DFT results

Task: estimate the PBEsol result for CuNb in #221 (on the lattice of CuZr).
Answer: DOS within ~0.2 eV of EF 0.770 states/eV per atom and average electron speed at the Fermi level 3.526 10⁵ m/s

Q: What does HSE06 give for Ta7VC4 in #6?
A: The computed band gap is 0.00 eV.